DFT results

cleavage of iodine from surface-bound CoI2, with CoI and I both staying adsorbed, on CoSi2(111) terminated by silicon
functional: rev-vdW-DF2
Co-I separation at the saddle point for the dissociating bond: 4.09 angstrom
imaginary frequency of the transition state (magnitude, rigid slab): 23 1/cm
q_Bader(ads) at the TS: -0.80 e
ZPE difference between transition state and initial state: 0.00 eV